Calculated properties

1. Ti$_{2}$BeSi$_{2}$ [Immm, #71]: PBE density 3.91 g/cm³, energy above competing phases 18 meV/atom, cohesive energy 5.30 eV/atom, states at Fermi level 0.31 per eV per atom
2. Tl$_{4}$HgTe$_{3}$ [I222, #23]: HSE06 calculated least direct gap 0.73 eV